PBE+rVV10L predicts that rock-salt scandium monoantimonide(001) surface (Fm-3m) (17.6 Å thick layer) has an electronic DOS in a window of about ±0.2 eV centered on the Fermi energy of 0.187 states/eV per atom.
PBE+D3(BJ) predicts that indium metal (In) (Cmce) has an electronic DOS in a window of about ±0.2 eV centered on the Fermi energy of 0.246 states/eV per atom and an average Fermi velocity of 7.465 10⁵ m/s.
PBE predicts that a (11-20) surface slab of calcium subnitride (Ca2N) (roughly 9 Å in thickness, outermost Ca sites occupied by Sr) has an electronic DOS in a window of about ±0.2 eV centered on the Fermi energy of 0.378 states/eV per atom.
PBEsol gives the (010) surface of InSn (C2/m) (9.9 Å film) (remark: doubtful: the k-mesh, or the interpolation on it, may be too coarse) an electronic DOS in a window of about ±0.2 eV centered on the Fermi energy of 0.449 states/eV per atom.
PBE predicts that Mg3Ru2(001) surface (P4132) (5.2 Å thick layer) has an electronic DOS in a window of about ±0.2 eV centered on the Fermi energy of 0.566 states/eV per atom.
rev-vdW-DF2 gives NbP2Ti(100) surface (Imm2) (5.0 Å thick layer) an electronic DOS in a window of about ±0.2 eV centered on the Fermi energy of 0.784 states/eV per atom.
LDA predicts that GeSiTi(010) surface (Fdd2) (8.6 Å thick layer) has an electronic DOS in a window of about ±0.2 eV centered on the Fermi energy of 0.899 states/eV per atom.
PBEsol gives NbSi4W(100) surface (C2/m) (8.0 Å thick layer) an electronic DOS in a window of about ±0.2 eV centered on the Fermi energy of 0.579 states/eV per atom.
PBE+D3(BJ) gives a freestanding sheet of NbS4Sn (P2/m) (1 ML) an electronic DOS in a window of about ±0.2 eV centered on the Fermi energy of 0.461 states/eV per atom.
PBE+D3(BJ) gives a freestanding sheet of 2H-tantalum disulphide (4-layer slab) an electronic DOS in a window of about ±0.2 eV centered on the Fermi energy of 0.749 states/eV per atom.
WC predicts that Ru2TaTi (P4/mmm) has an electronic DOS in a window of about ±0.2 eV centered on the Fermi energy of 0.913 states/eV per atom and an average Fermi velocity of 2.946 10⁵ m/s.
LDA predicts that L12 AlZr3(111) surface (5.0 Å thick layer) has an electronic DOS in a window of about ±0.2 eV centered on the Fermi energy of 1.968 states/eV per atom.
revPBE gives a (111) surface slab of CaCd3 (roughly 13 Å in thickness, outermost Ca sites occupied by Y) (remark: doubtful) an electronic DOS in a window of about ±0.2 eV centered on the Fermi energy of 0.621 states/eV per atom.
WC predicts that the (111) surface of CuAl3 (Pm-3m) (6.7 Å film) (remark: doubtful) has an electronic DOS in a window of about ±0.2 eV centered on the Fermi energy of 0.403 states/eV per atom.
PBE gives the (111) surface of Nb (Im-3m) (17.9 Å film) (remark: doubtful) an electronic DOS in a window of about ±0.2 eV centered on the Fermi energy of 1.358 states/eV per atom.
PBEsol gives As2BaMnNb (I-4m2) an electronic DOS in a window of about ±0.2 eV centered on the Fermi energy of 0.491 states/eV per atom, a spin polarization ratio near the Fermi energy of -25.90 % and a max. atomic spin moment ms of 2.740 Bohr magnetons.